DFT results

- TiAuSi2 (P4/mmm), on the lattice of TiAuAl2: DFT (r2SCAN) calculated E_gap 0.00 eV
- nine-layer rhombohedral BaRuO₃, +1.6% uniaxial strain along [0001], other dimensions held: HSE12s+SOC (remark: doubtful) calculated E_gap 0.22 eV